DFT results

| Crystal | Space group | Functional | Result |
|---|---|---|---|
| Pu<sub>4</sub>C<sub>2</sub>Cl<sub>5</sub> | Immm, #71 | r2SCAN | magnetic moment per atom 0.99 μB/atom |
| Y4NiGe8 | Pmm2 | r2SCAN | Bader partial charge averaged over Y sites 1.66 e; Bader partial charge averaged over Ni sites -0.58 e; Bader partial charge averaged over Ge sites -0.76 e |
| ZnCeAsN | R-3m, #166 | r²SCAN with spin–orbit coupling | spin-splitting energy ΔE (VB) 0.00 meV; coefficient α of the SOC-induced valence-band spin splitting 0.00 eV Å; conduction-electron spin splitting 0.00 meV; conduction-band spin-splitting coefficient α 0.00 eV Å |
| monoclinic TlPuSn2I8 | P2/m, #10 | r²SCAN+U | site-projected magnetic moment of Pu 4.94 Bohr magnetons |
| C<sub>11</sub>H<sub>12</sub>ClF<sub>3</sub>N<sub>2</sub>O<sub>2</sub>RuS | P-1, #2 | r²SCAN+rVV10 | electron mass 11° off the [110] direction 6.5 mₑ; electron mass 21° off the [1−10] direction 13 mₑ; electron effective mass in a direction tilted 8 degrees from the perpendicular to the ab plane 35 mₑ |
| Ti3Al2Sn | Cmmm | r2SCAN | stiffness coefficient c<sub>11</sub> 181 GPa; stiffness coefficient c<sub>12</sub> 85.8 GPa; stiffness coefficient c<sub>13</sub> 75.6 GPa; stiffness coefficient c<sub>22</sub> 178 GPa; stiffness coefficient c<sub>23</sub> 74.3 GPa; stiffness coefficient c<sub>33</sub> 194 GPa |
| Au<sub>2</sub>GdO<sub>4</sub> | C2/c, #15 | r²SCAN shifted to the HSE06 gap | calculated onset energy in excess of the band gap E<sub>g</sub> 0.10 eV; direct absorption edge (α = 10 μm⁻¹) 2.02 eV; α at 589 nm (direct transitions only) 31 per μm; ideal solar cell efficiency η (thickness L = 0.5 μm, direct absorption) 20.0 % |
| Hf<sub>8</sub>C<sub>3</sub>N<sub>2</sub> | C2/m, #12 | r2SCAN | avg. Bader vol. (Hf) 15.8 Å3; avg. Bader vol. (C) 14.0 Å3; avg. Bader vol. (N) 12.2 Å3 |